{"compound": "Pt2CuAg", "space_group": "R3m", "method": "r²SCAN", "spectral width of the indefinite-permittivity range [eV]": 0.00, "average interband ε₂ between 800 and 2500 nm": 32}
{"compound": "MgAuZn11", "space_group": "C2/m", "method": "r²SCAN", "spectral width of the indefinite-permittivity range [eV]": 0.00, "average interband ε₂ between 800 and 2500 nm": 73}
{"compound": "ZrNb2N", "space_group": "P4/nmm", "method": "r²SCAN", "spectral width of the indefinite-permittivity range [eV]": 0.00, "average interband ε₂ between 800 and 2500 nm": 51}
{"compound": "Sc3Mg3Rh2", "space_group": "P-62m", "method": "r²SCAN", "spectral width of the indefinite-permittivity range [eV]": 0.00, "average interband ε₂ between 800 and 2500 nm": 42}
{"compound": "Y2Ni4ZnGe3", "space_group": "P-4m2", "method": "r²SCAN", "spectral width of the indefinite-permittivity range [eV]": 0.00, "average interband ε₂ between 800 and 2500 nm": 31}
{"compound": "LaRhAg", "space_group": "Pmma", "method": "r²SCAN", "spectral width of the indefinite-permittivity range [eV]": 0.00, "average interband ε₂ between 800 and 2500 nm": 28}
{"compound": "Ca3YIn12", "space_group": "P4/mmm", "method": "r²SCAN", "spectral width of the indefinite-permittivity range [eV]": 0.00, "average interband ε₂ between 800 and 2500 nm": 57}
{"compound": "La2Au5Zn5", "space_group": "Pmmm", "method": "r²SCAN", "spectral width of the indefinite-permittivity range [eV]": 0.00, "average interband ε₂ between 800 and 2500 nm": 42}
{"compound": "Zn2Ga3Al", "space_group": "P21/m", "method": "r²SCAN", "spectral width of the indefinite-permittivity range [eV]": 0.00, "average interband ε₂ between 800 and 2500 nm": 71}
{"compound": "LaRhPdGa2", "space_group": "I-4m2", "method": "r²SCAN", "spectral width of the indefinite-permittivity range [eV]": 0.00, "average interband ε₂ between 800 and 2500 nm": 33}
{"compound": "InTi3N2", "space_group": "P63/mmc", "method": "r²SCAN", "spectral width of the indefinite-permittivity range [eV]": 0.00, "average interband ε₂ between 800 and 2500 nm": 43}
{"compound": "CaNbPd6", "space_group": "P4/mmm", "method": "r²SCAN", "spectral width of the indefinite-permittivity range [eV]": 0.00, "average interband ε₂ between 800 and 2500 nm": 22}